Crystal & System & Method & Remark & Result \\
\hline
amorphous Al2O3 surface with an OH density of 7.2 nm⁻² & reaction O-H* + MoO2Cl2 → O-MoO2Cl* + HCl at a full inhibitor layer of isopropanol (bound by iPrOH + OH* → C3H7O* + H2O; 3.6 per nm²), 1.11 nm² cell, gas at 10 Pa & transition-state theory on rev-vdW-DF2//r2SCAN+rVV10 & not checked against measurements; one patch of a glass that a learned potential made; the slab has a lower form; with estimated vibrations & Arrhenius activation energy referenced to the adsorbed state at 400 °C 0.58 eV; log10 of the rate constant from the adsorbed state in s⁻¹ at 400 °C 8.9; log10 of the reverse rate constant in s⁻¹ at 400 °C 12.0; log10 of the reaction probability at 400 °C -7.4 \\
amorphous SiO2 surface with an OH density of 4.1 nm⁻² & reaction O-H* + PH2(tBu) → O-PH(tBu)* + H2 (PH2(tBu) = (tert-butyl)phosphine), 1.45 nm² cell, gas at 10 Pa & transition-state theory on optB88-vdW//r2SCAN+rVV10 & r2SCAN+rVV10 missed its lab check on sticking probabilities; one patch of a glass that a learned potential made; the slab has a lower form; with estimated vibrations & Arrhenius activation energy referenced to the adsorbed state at 250 °C 2.68 eV; log10 of the rate constant from the adsorbed state in s⁻¹ at 250 °C -14.6; log10 of the reverse rate constant in s⁻¹ at 250 °C -9.3; log10 of the reaction probability at 250 °C -22.5 \\
a-Si3N4 with 4.3 NH2/nm² and 4.3 NH/nm² & reaction [C5H7O2]* + Mo(MeCp)(CO)2(NO) → [C5H7O2]Mo(MeCp)(CO)(NO)* + CO (Mo(MeCp)(CO)2(NO) = dicarbonyl(methylcyclopentadienyl)(nitrosyl)molybdenum) at a full inhibitor layer of acetylacetone (enol) (bound by Hacac + NH2* → C5H7O2* + NH3; 3.4 per nm²), less one molecule per cell,, 1.16 nm² cell, gas at 10 Pa & transition-state theory on r2SCAN+rVV10 & not checked against measurements; an unconfirmed saddle; its edge-sharing tetrahedra may be unusually reactive; one patch of a glass that a learned potential made; the slab has a lower form; with estimated vibrations & Arrhenius activation energy referenced to the adsorbed state at 250 °C 1.65 eV; log10 A (s⁻¹), reaction from the adsorbed state, 250 °C 13.1; log10 of the rate constant from the adsorbed state in s⁻¹ at 250 °C -2.8; log10 of the reverse rate constant in s⁻¹ at 250 °C 5.3; log10 of the reaction probability at 250 °C -13.8 \\
clean ruthenium (0001) surface & reaction SiMe2(C2H4CF3)(NMe2) → C7H15F3NSi* + H* (by C-H scission; SiMe2(C2H4CF3)(NMe2) = (dimethylamino)dimethyl(3,3,3-trifluoropropyl)silane), 1.01 nm² cell, gas at 10 Pa & transition-state theory on rev-vdW-DF2//r2SCAN+rVV10 & this method missed its lab check on sticking probabilities; crowded by its periodic images & Arrhenius activation energy referenced to the adsorbed state at 250 °C 0.22 eV; log10 of the rate constant from the adsorbed state in s⁻¹ at 250 °C 10.2; log10 of the reverse rate constant in s⁻¹ at 250 °C 3.0; log10 of the reaction probability at 250 °C 0.0 \\
bare (100) face of TiN & reaction [C5H7O2]* + Mo(NMe2)4 → NMe2* + [C5H7O2]Mo(NMe2)3* (Mo(NMe2)4 = tetrakis(dimethylamido)molybdenum) at a full inhibitor layer of acetylacetone (enol) (bound by Hacac → C5H7O2* + ½ H2; 3.4 per nm²), less one molecule per cell,, 1.78 nm² cell, gas at 10 Pa & transition-state theory on rev-vdW-DF2//r2SCAN+rVV10 & not checked against measurements; an unconfirmed saddle; other bonds change too; with estimated vibrations & Arrhenius activation energy referenced to the adsorbed state at 250 °C 2.54 eV; log10 of the rate constant from the adsorbed state in s⁻¹ at 250 °C -16.4; log10 of the reverse rate constant in s⁻¹ at 250 °C -2.2; log10 of the gross forward rate per site in s⁻¹ at 250 °C, not corrected for the reverse reaction -27.6 \\
clean tungsten (110) surface & reaction [C5H7O2]* + HfCp2Me2 → Me* + [C5H7O2]Hf(C5H5)2Me* (HfCp2Me2 = bis(cyclopentadienyl)dimethylhafnium) at a full inhibitor layer of acetylacetone (enol) (bound by Hacac → C5H7O2* + ½ H2; 2.7 per nm²), 1.48 nm² cell, gas at 10 Pa & transition-state theory on r2SCAN+rVV10 & not checked against measurements; an unconfirmed saddle; with estimated vibrations & Arrhenius activation energy referenced to the adsorbed state at 250 °C 2.18 eV; log10 A (s⁻¹), reaction from the adsorbed state, 250 °C 10.0; log10 of the rate constant from the adsorbed state in s⁻¹ at 250 °C -11.0; log10 of the reverse rate constant in s⁻¹ at 250 °C -3.3; log10 of the reaction probability at 250 °C -23.3 \\
amorphous HfO2 surface with an OH density of 6.7 nm⁻² & reaction PH2(tBu) → C4H10P* + H* (by P-H scission, with the H going to the surface's O; PH2(tBu) = (tert-butyl)phosphine), 1.19 nm² cell, gas at 10 Pa & transition-state theory on ωB97M-V//r2SCAN+rVV10 & r2SCAN+rVV10 missed its lab check on sticking probabilities; one patch of a glass that a learned potential made; other bonds change too & Arrhenius activation energy referenced to the adsorbed state at 250 °C 1.21 eV; log10 of the rate constant from the adsorbed state in s⁻¹ at 250 °C 0.6; log10 of the reverse rate constant in s⁻¹ at 250 °C 10.2; log10 of the gross forward rate per site in s⁻¹ at 250 °C, not corrected for the reverse reaction -2.8 \\
amorphous Ta2O5 surface with an OH density of 4.7 nm⁻² & reaction Ru(tmm)(CO)3 → Ru(tmm)(CO)2* + CO (Ru(tmm)(CO)3 = tricarbonyl(trimethylenemethane)ruthenium) at a full inhibitor layer of trimethoxy(propyl)silane (bound by Si(nPr)(OMe)3 + H* → SiC5H13O2* + CH4O; 1.6 per nm²), 1.27 nm² cell, gas at 10 Pa & transition-state theory on HSE06-D3(BJ)//r2SCAN+rVV10 & not checked against measurements; an unconfirmed saddle; one patch of a glass that a learned potential made; the slab has a lower form; with estimated vibrations & Arrhenius activation energy referenced to the adsorbed state at 250 °C 1.75 eV; log10 of the rate constant from the adsorbed state in s⁻¹ at 250 °C -4.1; log10 of the reverse rate constant in s⁻¹ at 250 °C 7.1; log10 of the reaction probability at 250 °C -15.6 \\